First-principles data

HSE06 on r2SCAN geometries predicts that an O atom (bonded to 1 In and 2 Ga; 3.67 Å from the defect) at an O vacancy holding two H (charge 0; as two H on metals; the missing O was bonded to 2 In and 1 Ga; nearest metals Ga at 1.8 Å, In at 2.3 Å, In at 2.4 Å, Ga at 3.2 Å and Ga at 3.4 Å) in underdense amorphous InGaZnO<sub>4</sub> of density 5.24 g/cm³ (remark: such values missed their lab check; a learned potential made the glass) has a nuclear quadrupole coupling constant C_Q of ¹⁷O of 5.33 MHz.
HSE06 on r2SCAN geometries gives an O atom (bonded to 3 In and 1 Zn; 2.96 Å from the defect) at an O vacancy holding two H (charge 0; as two H on metals; the missing O was bonded to 2 In, 1 Ga and 1 Zn; nearest metals Ga at 2.0 Å, In at 2.4 Å, Zn at 2.4 Å, In at 2.5 Å and In at 3.2 Å) in amorphous In-Ga-Zn oxide (In:Ga:Zn = 4:1:1) (remark: such values missed their lab check; a learned potential made the glass) a nuclear quadrupole coupling constant C_Q of ¹⁷O of 1.90 MHz.
r2SCAN with semicore states gives an O atom (bonded to 2 Ga and 1 Zn at 1.81 to 1.93 Å) in amorphous InGaZnO_x (In/Ga/Zn molar ratio 2/2/1) (quenched sample no. 1, free of defects) (remark: such values missed their lab check; a learned potential made the glass) a nuclear quadrupole coupling constant C_Q of ¹⁷O of 5.77 MHz.
LAK on r2SCAN geometries gives an O atom (bonded to 2 In and 1 Ga; 2.62 Å from the defect) at interstitial H (charge +1; as a hydroxyl; nearest metals In at 2.5 Å, In at 2.7 Å, In at 2.7 Å, In at 2.9 Å and In at 3.2 Å) in amorphous In-Ga oxide (In:Ga = 3:1) (remark: such values missed their lab check; a learned potential made the glass) a nuclear quadrupole coupling constant C_Q of ¹⁷O of -2.10 MHz.
LAK on r2SCAN geometries predicts that an O atom (bonded to 3 In; 3.55 Å from the defect) at an O vacancy holding one H (charge -1; as H on metal; the missing O was bonded to 3 In; nearest metals In at 2.1 Å, In at 2.2 Å, In at 2.4 Å, Ga at 2.9 Å and In at 3.5 Å) in amorphous InGaZnO_x (In/Ga/Zn molar ratio 10/1/1) (remark: such values missed their lab check; a learned potential made the glass; it may ionize in a larger cell; metals trap two of the electrons, and in HSE06 such forms are almost never as stable as charge +1; includes a lasting rearrangement of the glass) has a nuclear quadrupole coupling constant C_Q of ¹⁷O of 4.70 MHz.
HSE06 on r2SCAN geometries gives an O atom (bonded to 3 Ga; 3.83 Å from the defect) at an O vacancy holding two H (charge +2; as one H on metal and a hydroxyl; the missing O was bonded to 4 Ga; nearest metals Ga at 1.8 Å, Ga at 2.1 Å, Ga at 2.2 Å, Ga at 2.4 Å and Ga at 3.3 Å) in glassy Ga<sub>2</sub>O<sub>3</sub> (remark: such values missed their lab check; a learned potential made the glass) a nuclear quadrupole coupling constant C_Q of ¹⁷O of 5.82 MHz.
DFT-r2SCAN gives an O atom (bonded to 1 In, 1 Ga and 1 Zn; 3.51 Å from the defect) at an O vacancy (charge +2; the missing O was bonded to 4 In; nearest metals In at 2.1 Å, In at 2.4 Å, In at 2.5 Å, In at 2.6 Å and Zn at 3.7 Å) in amorphous InGaZnO_x (In/Ga/Zn molar ratio 5/1/3) (remark: such values missed their lab check; a learned potential made the glass) a nuclear quadrupole coupling constant C_Q of ¹⁷O of 5.41 MHz and a η<sub>Q</sub> of 0.62.